Simulation summary

When Ta5Nb5Rh2 in C2/m is calculated with r²SCAN, the states at Fermi level with spin-orbit coupling is 0.61 per eV per atom and the cohesive energy with spin-orbit coupling is 6.85 eV/atom.
When Am₂Nb₂O₇ in Cmc2₁ is calculated with r²SCAN, the states at Fermi level with spin-orbit coupling is 0.66 per eV per atom.